Relaxed structures from a DFT study of Sn on Ga's site at the Ga core of the 30° Shockley partial in GaAs (F-43m)

They can include metastable forms and reference structures, such as a clean host or a free molecule. Learned potentials proposed many of the starting structures, and made any amorphous part.

The defect in the perfect supercell (As288Ga287Sn, charge -1), relaxed in r2SCAN:
576
Lattice="20.8284 -19.6372 0 20.8284 19.6372 0 0 0 16.0337" pbc="T T T"
As 20.831 -17.18 0
Ga 23.145 -16.364 0.001
As 16.201 -13.906 -0.001
As 23.143 -13.91 0
Ga 18.515 -13.089 0
Ga 25.456 -13.094 0.001
As 11.572 -10.634 -0.001
As 18.514 -10.636 -0.001
As 25.454 -10.639 -0.001
Ga 13.886 -9.817 0
Ga 20.827 -9.818 -0.001
Ga 27.765 -9.824 0.004
As 13.886 -7.363 -0.001
As 27.749 -7.367 0.004
Ga 9.259 -6.544 0.001
Ga 16.2 -6.546 0
Ga 23.136 -6.544 -0.001
Ga 30.045 -6.533 0.037
As 9.259 -4.091 0
As 16.201 -4.092 -0.001
As 37.037 -4.083 0.007
Ga 4.632 -3.271 0.001
Ga 11.573 -3.274 0.001
Ga 18.514 -3.274 0
Ga 25.451 -3.268 -0.001
Ga 32.376 -3.235 0.037
As 4.63 -0.818 0
As 11.573 -0.821 0
As 18.516 -0.821 0
As 32.396 -0.792 0.003
As 39.349 -0.813 0
Ga 0.006 0.004 0.003
Ga 6.944 -0.001 0.001
Ga 13.886 -0.004 0.001
Ga 20.828 0 0
Ga 27.766 0.007 -0.001
Ga 34.718 0.011 0.003
As 6.943 2.452 0
As 13.887 2.45 0.001
As 20.83 2.454 0
As 34.716 2.462 -0.001
Ga 9.257 3.266 0.003
Ga 16.201 3.265 0.003
Ga 23.142 3.275 0
Ga 30.082 3.282 -0.001
Ga 37.031 3.279 0
As 9.255 5.721 0
As 16.204 5.719 0.003
As 23.145 5.729 0
Ga 11.571 6.53 0.003
Ga 18.517 6.54 0.002
Ga 25.458 6.549 0.001
Ga 32.4 6.55 -0.001
As 11.568 8.99 0.007
As 18.52 8.996 0.003
As 25.459 9.003 0.001
Ga 13.895 9.757 0.018
Ga 20.834 9.82 0.002
Ga 27.773 9.822 0.001
As 20.836 12.274 0.003
As 27.774 12.275 0.001
Ga 16.263 13.105 0.019
Ga 23.149 13.094 0.003
As 23.147 15.547 0.001
Ga 18.528 16.372 0.003
As 13.969 12.215 0.126
Ga 19.673 -16.362 2.004
As 19.671 -13.909 2.003
As 26.615 -13.911 2.004
Ga 15.044 -13.087 2.004
Ga 21.984 -13.091 2.004
As 15.044 -10.634 2.003
As 21.983 -10.638 2.003
As 28.926 -10.64 2.005
Ga 10.415 -9.816 2.004
Ga 17.357 -9.817 2.004
Ga 24.295 -9.819 2.005
As 10.416 -7.362 2.003
As 17.357 -7.364 2.003
As 24.288 -7.365 2.004
As 31.238 -7.369 2.008
Ga 12.729 -6.545 2.004
Ga 19.67 -6.545 2.004
Ga 26.596 -6.543 2.01
As 5.788 -4.09 2.004
As 12.73 -4.092 2.004
As 19.672 -4.092 2.003
As 26.61 -4.089 2.001
As 33.561 -4.083 2.008
Ga 8.102 -3.273 2.005
Ga 15.043 -3.275 2.004
Ga 21.984 -3.271 2.004
Ga 28.919 -3.263 2.009
Ga 35.877 -3.262 2.013
As 1.163 -0.815 2.005
As 8.101 -0.819 2.004
As 15.044 -0.821 2.004
As 21.986 -0.818 2.003
As 28.926 -0.811 2.001
As 35.874 -0.811 2.004
Ga 3.476 0.002 2.006
Ga 10.415 -0.004 2.006
Ga 17.357 -0.004 2.005
Ga 24.298 0.004 2.004
Ga 31.236 0.019 2.01
Ga 38.19 0.006 2.005
As 10.415 2.45 2.005
As 3.474 2.456 2.004
As 17.359 2.45 2.005
As 24.3 2.457 2.003
As 31.241 2.47 2.003
As 38.187 2.458 2.003
Ga 5.787 3.272 2.005
Ga 12.728 3.265 2.007
Ga 19.671 3.271 2.005
Ga 26.613 3.278 2.004
Ga 33.557 3.281 2.004
As 12.731 5.719 2.007
As 19.674 5.725 2.005
As 26.615 5.731 2.003
As 33.558 5.733 2.003
Ga 8.099 6.541 2.006
Ga 15.049 6.524 2.016
Ga 21.987 6.547 2.005
Ga 28.928 6.551 2.004
As 15.058 8.977 2.022
As 21.989 9.001 2.005
As 28.93 9.004 2.004
Ga 10.409 9.811 2.013
Ga 17.367 9.812 2.01
Ga 24.302 9.821 2.006
As 17.385 12.268 2.022
As 24.304 12.275 2.006
Ga 19.694 13.095 2.016
Ga 26.617 13.094 2.006
As 19.68 15.549 2.007
Ga 21.994 16.369 2.007
Ga 33.541 -6.533 2.054
As 20.83 -17.181 4.008
Ga 23.144 -16.363 4.009
As 16.201 -13.907 4.007
As 23.143 -13.909 4.007
Ga 18.514 -13.09 4.008
Ga 25.456 -13.092 4.008
As 11.572 -10.634 4.008
As 18.514 -10.637 4.007
As 25.455 -10.637 4.007
Ga 13.886 -9.817 4.008
Ga 20.827 -9.818 4.008
Ga 27.767 -9.818 4.01
As 13.886 -7.364 4.007
As 20.825 -7.365 4.008
As 27.766 -7.363 4.006
Ga 9.26 -6.544 4.009
Ga 16.198 -6.546 4.007
Ga 23.135 -6.544 4.01
Ga 30.075 -6.541 4.013
As 9.26 -4.091 4.008
As 16.2 -4.093 4.008
As 23.141 -4.09 4.007
As 30.083 -4.087 4.006
As 37.034 -4.088 4.01
Ga 4.634 -3.27 4.011
Ga 11.573 -3.274 4.01
Ga 18.513 -3.274 4.008
Ga 25.452 -3.268 4.008
Ga 32.394 -3.261 4.013
As 4.633 -0.817 4.009
As 11.573 -0.821 4.009
As 18.515 -0.821 4.007
As 25.455 -0.815 4.007
As 32.399 -0.809 4.006
As 39.346 -0.815 4.008
Ga 0.004 0.003 4.009
Ga 6.946 0 4.01
Ga 13.887 -0.004 4.01
Ga 20.826 0 4.008
Ga 27.767 0.007 4.008
Ga 34.713 0.008 4.01
As 13.888 2.45 4.01
As 6.945 2.454 4.009
As 20.829 2.454 4.008
As 27.771 2.46 4.007
As 34.715 2.46 4.007
Ga 9.258 3.269 4.01
Ga 16.203 3.262 4.014
Ga 23.141 3.275 4.008
Ga 30.083 3.284 4.009
Ga 37.029 3.277 4.008
As 9.258 5.724 4.009
As 16.208 5.715 4.016
As 23.144 5.729 4.008
As 30.085 5.735 4.008
Ga 11.571 6.538 4.011
Ga 18.519 6.541 4.013
Ga 25.457 6.549 4.008
Ga 32.399 6.551 4.008
As 11.573 8.995 4.011
As 18.522 8.997 4.013
As 25.459 9.003 4.008
Ga 13.886 9.811 4.014
Ga 20.835 9.819 4.013
Ga 27.772 9.824 4.008
As 13.895 12.268 4.022
As 20.844 12.272 4.016
As 27.774 12.277 4.008
Ga 16.207 13.097 4.014
Ga 23.155 13.095 4.015
As 23.149 15.548 4.01
Ga 18.521 16.37 4.01
Ga 19.673 -16.362 6.013
As 19.672 -13.909 6.011
As 26.614 -13.911 6.011
Ga 15.043 -13.089 6.012
Ga 21.986 -13.091 6.013
As 15.042 -10.636 6.011
As 21.985 -10.637 6.011
As 28.927 -10.638 6.011
Ga 10.415 -9.814 6.013
Ga 17.355 -9.818 6.012
Ga 24.297 -9.818 6.012
As 10.416 -7.362 6.012
As 17.354 -7.365 6.011
As 24.296 -7.364 6.01
As 31.241 -7.364 6.009
Ga 12.729 -6.545 6.013
Ga 19.665 -6.545 6.011
Ga 26.607 -6.542 6.011
Ga 33.553 -6.541 6.013
As 5.791 -4.089 6.013
As 12.73 -4.092 6.012
As 19.67 -4.092 6.011
As 26.611 -4.088 6.009
As 33.558 -4.086 6.008
Ga 8.104 -3.272 6.014
Ga 15.043 -3.275 6.013
Ga 21.982 -3.271 6.011
Ga 28.921 -3.265 6.01
Ga 35.872 -3.266 6.012
As 1.16 -0.816 6.013
As 8.103 -0.818 6.013
As 15.045 -0.822 6.012
As 21.984 -0.818 6.01
As 28.927 -0.812 6.009
As 35.873 -0.813 6.011
Ga 3.474 0.002 6.013
Ga 10.417 -0.002 6.014
Ga 17.359 -0.006 6.015
Ga 24.295 0.005 6.011
Ga 31.239 0.01 6.01
Ga 38.188 0.005 6.013
As 17.362 2.446 6.015
As 3.472 2.455 6.012
As 10.416 2.452 6.013
As 24.298 2.458 6.01
As 31.241 2.463 6.01
As 38.187 2.458 6.011
Ga 5.786 3.272 6.013
Ga 12.73 3.268 6.014
Ga 19.673 3.27 6.015
Ga 26.611 3.278 6.011
Ga 33.555 3.28 6.011
As 12.731 5.723 6.013
As 19.676 5.725 6.015
As 26.614 5.732 6.011
As 33.557 5.732 6.011
Ga 8.098 6.543 6.013
Ga 15.045 6.539 6.015
Ga 21.989 6.546 6.015
Ga 28.926 6.555 6.012
As 15.047 8.995 6.015
As 21.991 9 6.015
As 28.929 9.007 6.011
Ga 10.41 9.818 6.012
Ga 17.36 9.818 6.015
Ga 24.305 9.821 6.015
As 17.363 12.273 6.014
As 24.311 12.274 6.015
Ga 19.678 13.094 6.015
Ga 26.622 13.095 6.015
As 19.676 15.548 6.013
Ga 21.991 16.367 6.014
As 20.83 -17.181 8.016
Ga 23.144 -16.363 8.017
As 16.2 -13.907 8.015
As 23.143 -13.91 8.016
Ga 18.513 -13.09 8.016
Ga 25.456 -13.092 8.016
As 11.572 -10.633 8.015
As 18.513 -10.637 8.015
As 25.455 -10.638 8.014
Ga 13.886 -9.816 8.017
Ga 20.825 -9.818 8.015
Ga 27.766 -9.818 8.013
As 13.886 -7.363 8.016
As 20.822 -7.365 8.013
As 27.765 -7.363 8.012
Ga 9.261 -6.544 8.018
Ga 16.199 -6.546 8.017
Ga 23.131 -6.544 8.011
Ga 30.074 -6.54 8.006
As 9.26 -4.09 8.017
As 16.201 -4.092 8.016
As 23.139 -4.09 8.013
As 30.082 -4.086 8.011
As 37.032 -4.088 8.014
Ga 4.633 -3.27 8.018
Ga 11.574 -3.274 8.018
Ga 18.514 -3.275 8.018
Ga 25.45 -3.267 8.012
Ga 32.392 -3.26 8.006
As 4.631 -0.817 8.016
As 11.574 -0.82 8.017
As 18.516 -0.822 8.018
As 25.453 -0.814 8.012
As 32.398 -0.808 8.012
As 39.346 -0.815 8.016
Ga 0.004 0.003 8.018
Ga 6.945 0 8.017
Ga 13.887 -0.004 8.017
Ga 20.828 0 8.017
Ga 27.764 0.008 8.012
Ga 34.712 0.009 8.013
As 6.944 2.454 8.016
As 13.888 2.45 8.017
As 20.831 2.454 8.017
As 27.77 2.461 8.014
As 34.714 2.461 8.014
Ga 9.258 3.27 8.018
Ga 16.202 3.264 8.017
Ga 23.143 3.275 8.017
Ga 30.081 3.286 8.012
Ga 37.029 3.277 8.015
As 9.257 5.725 8.016
As 16.205 5.718 8.014
As 23.146 5.728 8.018
As 30.084 5.738 8.013
Ga 11.571 6.54 8.017
Ga 18.517 6.543 8.018
Ga 25.458 6.549 8.018
Ga 32.399 6.552 8.016
As 11.572 8.997 8.014
As 18.518 8.998 8.017
As 25.461 9.003 8.018
Ga 13.884 9.814 8.016
Ga 20.833 9.82 8.018
Ga 27.774 9.823 8.018
As 13.891 12.271 8.005
As 20.839 12.274 8.014
As 27.777 12.276 8.018
Ga 16.205 13.097 8.017
Ga 23.151 13.094 8.017
As 23.147 15.548 8.017
Ga 18.52 16.37 8.017
Ga 19.672 -16.362 10.021
As 19.671 -13.909 10.019
As 26.614 -13.911 10.02
Ga 15.044 -13.087 10.02
Ga 21.984 -13.092 10.02
As 15.044 -10.634 10.02
As 21.982 -10.638 10.018
As 28.924 -10.64 10.017
Ga 10.416 -9.816 10.021
Ga 17.357 -9.817 10.021
Ga 24.294 -9.819 10.018
As 10.417 -7.362 10.021
As 17.357 -7.364 10.02
As 24.285 -7.366 10.013
As 31.234 -7.366 10.01
Ga 12.73 -6.545 10.022
Ga 19.669 -6.546 10.021
Ga 26.591 -6.541 10.008
Ga 33.536 -6.529 9.976
As 5.788 -4.09 10.021
As 12.73 -4.092 10.021
As 19.672 -4.093 10.02
As 26.607 -4.088 10.015
As 33.557 -4.079 10.01
Ga 8.102 -3.273 10.022
Ga 15.044 -3.275 10.021
Ga 21.983 -3.272 10.02
Ga 28.916 -3.262 10.009
Ga 35.874 -3.261 10.013
As 1.162 -0.815 10.021
As 8.101 -0.819 10.021
As 15.044 -0.821 10.021
As 21.986 -0.818 10.02
As 28.924 -0.809 10.015
As 35.873 -0.81 10.016
Ga 3.475 0.002 10.022
Ga 10.415 -0.003 10.022
Ga 17.358 -0.003 10.022
Ga 24.297 0.004 10.02
Ga 31.233 0.024 10.008
Ga 38.189 0.006 10.02
As 3.474 2.455 10.021
As 10.414 2.451 10.021
As 17.359 2.451 10.022
As 24.301 2.457 10.02
As 31.24 2.473 10.013
As 38.186 2.458 10.019
Ga 5.787 3.272 10.021
Ga 12.728 3.266 10.022
Ga 19.672 3.271 10.022
Ga 26.613 3.278 10.02
Ga 33.557 3.282 10.018
As 12.73 5.721 10.019
As 19.674 5.726 10.021
As 26.616 5.731 10.021
As 33.558 5.734 10.018
Ga 8.099 6.541 10.021
Ga 15.047 6.528 10.019
Ga 21.987 6.546 10.022
Ga 28.929 6.551 10.021
As 15.052 8.984 10.011
As 21.988 9.001 10.021
As 28.93 9.004 10.021
Ga 10.407 9.813 10.014
Ga 17.363 9.815 10.024
Ga 24.302 9.821 10.022
As 17.377 12.272 10.011
As 24.304 12.275 10.022
Ga 19.69 13.096 10.019
Ga 26.617 13.094 10.022
As 19.678 15.55 10.019
Ga 21.992 16.369 10.022
As 13.957 12.223 11.903
As 20.83 -17.18 12.024
Ga 23.143 -16.364 12.025
As 16.202 -13.905 12.023
As 23.141 -13.91 12.023
Ga 18.516 -13.088 12.025
Ga 25.454 -13.094 12.024
As 11.573 -10.634 12.024
As 18.515 -10.636 12.024
As 25.451 -10.639 12.022
Ga 13.887 -9.817 12.025
Ga 20.828 -9.818 12.025
Ga 27.762 -9.823 12.019
As 13.887 -7.364 12.025
As 20.826 -7.364 12.024
As 27.741 -7.367 12.011
Ga 9.259 -6.544 12.026
Ga 16.199 -6.546 12.025
Ga 23.137 -6.544 12.023
Ga 30.037 -6.531 11.98
As 9.259 -4.091 12.025
As 16.201 -4.092 12.025
As 23.141 -4.09 12.023
As 30.074 -4.08 12.018
As 37.035 -4.08 12.018
Ga 4.632 -3.272 12.027
Ga 11.573 -3.274 12.026
Ga 18.514 -3.274 12.025
Ga 25.451 -3.268 12.021
Ga 32.371 -3.229 11.981
As 4.631 -0.818 12.025
As 11.573 -0.82 12.025
As 18.515 -0.82 12.025
As 25.456 -0.815 12.022
As 32.394 -0.786 12.011
As 39.347 -0.812 12.024
Ga 0.005 0.005 12.025
Ga 6.944 -0.002 12.026
Ga 13.887 -0.004 12.026
Ga 20.827 0 12.024
Ga 27.767 0.008 12.021
Ga 34.716 0.014 12.019
As 6.943 2.452 12.025
As 13.887 2.451 12.025
As 20.829 2.454 12.025
As 27.771 2.46 12.023
As 34.716 2.464 12.022
Ga 9.257 3.267 12.026
Ga 16.202 3.265 12.028
Ga 23.142 3.275 12.025
Ga 30.084 3.282 12.023
Ga 37.031 3.28 12.024
As 9.255 5.721 12.024
As 16.205 5.72 12.025
As 23.144 5.729 12.025
As 30.086 5.734 12.024
Ga 11.57 6.53 12.025
Ga 18.518 6.541 12.027
Ga 25.457 6.549 12.025
Ga 32.4 6.55 12.025
As 11.566 8.99 12.019
As 18.52 8.997 12.025
As 25.459 9.003 12.025
Ga 13.89 9.763 12.02
Ga 20.835 9.819 12.027
Ga 27.772 9.823 12.025
As 20.837 12.273 12.026
As 27.773 12.276 12.025
Ga 16.254 13.108 12.02
Ga 23.15 13.094 12.028
As 23.147 15.547 12.025
Ga 18.527 16.374 12.025
Ga 19.678 -16.355 14.03
As 19.676 -13.903 14.028
As 26.604 -13.92 14.027
Ga 15.044 -13.088 14.029
Ga 21.988 -13.088 14.03
As 28.905 -10.658 14.026
As 15.043 -10.635 14.028
As 21.987 -10.635 14.028
Ga 10.415 -9.816 14.029
Ga 17.357 -9.818 14.029
Ga 24.298 -9.817 14.029
As 10.416 -7.362 14.029
As 17.356 -7.364 14.028
As 24.295 -7.363 14.027
As 31.089 -7.422 14.02
Ga 12.729 -6.545 14.03
Ga 19.668 -6.546 14.028
Ga 26.604 -6.54 14.027
Sn 33.551 -6.541 14.038
As 5.789 -4.09 14.03
As 12.73 -4.092 14.029
As 19.671 -4.092 14.028
As 26.609 -4.088 14.026
As 33.561 -3.927 14.02
Ga 8.102 -3.273 14.03
Ga 15.043 -3.274 14.03
Ga 21.983 -3.272 14.028
Ga 28.916 -3.261 14.027
Ga 35.924 -3.229 14.031
As 1.158 -0.818 14.029
As 8.102 -0.819 14.03
As 15.044 -0.821 14.029
As 21.985 -0.818 14.028
As 28.926 -0.81 14.026
As 35.884 -0.787 14.026
Ga 3.472 -0.001 14.03
Ga 10.416 -0.003 14.031
Ga 17.358 -0.004 14.031
Ga 24.297 0.004 14.027
Ga 31.236 0.013 14.027
Ga 38.202 0.021 14.031
As 17.36 2.45 14.031
As 3.469 2.451 14.028
As 10.415 2.451 14.03
As 24.299 2.457 14.028
As 31.242 2.464 14.027
As 38.193 2.47 14.027
Ga 5.781 3.265 14.03
Ga 12.729 3.264 14.031
Ga 19.672 3.271 14.031
Ga 26.612 3.278 14.028
Ga 33.557 3.279 14.028
As 12.73 5.721 14.03
As 19.675 5.725 14.031
As 26.614 5.731 14.028
As 33.558 5.732 14.028
Ga 8.088 6.525 14.031
Ga 15.046 6.529 14.032
Ga 21.988 6.546 14.031
Ga 28.927 6.552 14.029
As 15.052 8.988 14.032
As 21.989 9.001 14.031
As 28.929 9.005 14.028
Ga 10.393 9.755 14.031
Ga 17.368 9.81 14.032
Ga 24.303 9.821 14.031
As 17.37 12.268 14.032
As 24.305 12.275 14.031
Ga 19.686 13.095 14.032
Ga 26.619 13.094 14.031
As 19.675 15.548 14.03
Ga 21.991 16.367 14.031
As 20.825 -7.364 16.032
As 23.14 -4.09 16.032
As 30.077 -4.083 16.031
As 25.455 -0.815 16.031
As 27.77 2.46 16.031
As 30.085 5.734 16.032
